Ni₂AgIn [P6̄m2, #187], zinc on the indium site (ZnIn) (9-fold site), 1 in 9 by HISS -> average DOS within approximately ±0.4 eV of the Fermi level 0.396 states/eV per atom
Fe₃Co₂Ni₃ [P4mm, #99], manganese on the iron site (MnFe) (site 1 of 3), 8.33% Mn by PBEsol (remark: doubtful) -> cell length a 2.455 angstrom, c-axis length 14.10 angstrom, mean dopant–neighbour distance over the 12 closest atoms 2.475 angstrom, ΔV/V (per-atom volumes) -0.567 %
Sr₂ZnO₂I₂, two-dimensional structure by r2SCAN -> ionization potential 5.47 eV
LiLa₂FeO₆ [R3̄, #148], cadmium on the iron site (CdFe), 1 in 4 by PBEsol+SOC (remark: not the ground state) -> largest atomic spin magnetic moment 2.281 μB, maximum on-site orbital magnetic moment (absolute value) 0.014 μB
MgZrSb, (001)-cut slab, about 7 Å thick (on the ordered crystal's own axes), with Zn for the outermost Mg by r2SCAN -> WF 4.33 eV
Mg₃S₂Te [Cm, #8] by HSE06+BSE -> refractive index at 589 nm including excitonic effects 2.408
Ba2NiF6, (0001) film, about 9 Å thick (on the ordered crystal's own axes), with Ca for the outermost Ba by HSE06 -> total magnetic moment per atom 0.22 μ_B/atom
TiCr2 [Fd-3m], Ir substituting for Cr, 1 in 16 by r2SCAN -> cell length a 6.835 angstrom, mean dopant–neighbour distance over the 6 closest atoms 2.495 angstrom, ΔV/V (per-atom volumes) 1.164 %
Mg3Ag3Sn [P63/m], neutral Mg vacancy, 28-atom cell by HSE06 -> average DOS within approximately ±0.4 eV of the Fermi level 0.254 states/eV per atom
(010)-oriented Hf₂N₂O surface [P2₁/m, #11], 6.8 Å film by r²SCAN+rVV10 -> electron affinity (EA) 2.28 eV
(010)-oriented Hf₂TiN surface [Immm, #71], 10.2 Å film by TASK -> average DOS within approximately ±0.2 eV of the Fermi level 0.529 states/eV per atom
MoVS₃Te [P3m1, #156], iodine on the tellurium site (I_Te) (next to 3 Mo), 25% I by rVV10 -> average DOS within approximately ±0.4 eV of the Fermi level 0.407 states/eV per atom, DOS spin polarization near EF -26.44 %, net μ_spin per cell 3.049 μB, largest atomic spin magnetic moment 0.795 μB